Simulation summary

formula  space group  functional  remark  highest zone-center phonon [cm-1]
TaNb6  I4/mmm  MACE-MPA-0 (machine-learned potential)  without LO-TO splitting  208